r²SCAN+rVV10//rev-vdW-DF2 predicts that the cyclo-C(CC)CCC(CH3)(O)CHCH adsorption structure on Ru(10-11) (remark: the same calculation in rev-vdW-DF2 missed its lab check) has a formation energy w.r.t. CH4(g) + H2O(g) + H2(g) of 10.19 eV. optB88-vdW//rev-vdW-DF2 gives atomic P adsorbed on Al/Sc-terminated Al3Sc(111) (remark: the same calculation in rev-vdW-DF2 missed its lab check) a formation energy ΔEf with respect to gaseous PH3 and H2 of -1.31 eV. HSE06 predicts that Cl on O's site in amorphous In-Ga oxide (In:Ga = 1:1) (at an O site originally bonded to Ga at 1.98 Å, Ga at 2.04 Å, In at 2.16 Å, In at 2.54 Å, Fermi level at the conduction band minimum, against ½Cl2 and ½O2) (remark: a learned potential made the glass; not checked against measurements; one site in one model; in a larger cell the conduction band may take its electrons) has an E^f (q = -1) of 4.20 eV. HSE06 (relaxed in HSE06) predicts that Cl occupying the oxygen site in a-InGaZnO4 (Fermi level at the conduction band edge, reference states ½Cl2 and ½O2, oxygen site with original nearest neighbors Ga (1.82 Å) and In (2.10, 2.11 Å)) (remark: a learned potential made the glass; not checked against measurements; one site in one model) has an E^f (q = +1) of 1.20 eV and an E^f (q = -1) of 2.63 eV. r2SCAN predicts that fluorine substituting for oxygen in amorphous indium gallium zinc oxide (In:Ga:Zn = 2:3:1) (in place of an O atom that was bonded to Ga at 1.87 and 1.93 Å and In at 2.18 Å, Fermi level at the bottom of the conduction band, with 1/2 F2 and 1/2 O2 as references) (remark: a learned potential made the glass; not checked against measurements; one site in one model) has an E^f (q = +1) of -1.12 eV. HSE06 (relaxed in HSE06) gives an interstitial O2 molecule in amorphous In-Ga oxide (In:Ga = 1:2) (at a site beside a void where it rests at charge 0 as a triplet O2 molecule, with O bonded to no metal, and O bonded to no metal, Fermi level at the conduction band minimum, against O2 gas) (remark: a learned potential made the glass; not checked against measurements, and a related check on crystals missed; without dispersion; one site in one model; includes a lasting rearrangement of the glass) an E^f (q = -2) of -0.66 eV. r²SCAN+rVV10//rev-vdW-DF2 gives CH3CH(CH)CH3 on Al/Co-terminated CoAl(110) (remark: the same calculation in rev-vdW-DF2 missed its lab check; some starts fell apart, so it may be short-lived; the slab's lower magnetic state isn't used) a formation energy ΔEf with respect to gaseous CH4 and H2 of 2.37 eV. r²SCAN+rVV10//rev-vdW-DF2 predicts that the CH3C(CH2)CH2 adsorbate on Mo(321) (remark: the same calculation in rev-vdW-DF2 missed its lab check) has a formation energy ΔEf with respect to gaseous CH4 and H2 of 1.61 eV. DD-PBE0 gives F on O's site in amorphous In-Ga-Zn oxide (In:Ga:Zn = 1:4:1) (at an O site originally bonded to Ga at 1.82 Å, Zn at 1.96 Å, In at 2.08 Å, Fermi level at the conduction band minimum, against ½F2 and ½O2) (remark: a learned potential made the glass; not checked against measurements; one site in one model) an E^f (q = +1) of 0.07 eV and an E^f (q = -1) of -0.09 eV. r2SCAN predicts that an O vacancy near the interface of amorphous SiO2 on amorphous InGaZnO4 (5.3 Å into the amorphous InGaZnO4 from interface 2, at a site bonded to 2 In + 2 Zn, Fermi level at the VBM of amorphous InGaZnO4, against O2 molecules) (remark: one site in one model; not checked against measurements) has a defect formation energy E_f for q = 0 of 3.77 eV. rev-vdW-DF2 predicts that cyclo[CH2CHCHCHCHCH] adsorbed on Mo/Si-terminated tetragonal MoSi2(110) (remark: this method missed its lab check) has a formation energy ΔEf with respect to gaseous CH4 and H2 of 5.19 eV. HSE06 gives hydrogen interstitial (H_i) in amorphous In-Zn oxide with In:Zn = 1:1 (mean over sites, Fermi level at the conduction band minimum, against ½H2) (remark: a learned potential made the glass; not checked against measurements; some of its traps are shallow in r2SCAN, and may ionise in a larger cell) an E^f (q = -1) of 0.82 eV and a defect formation energy for q = -1, with only the hydride counted at q = -1 of 1.35 eV.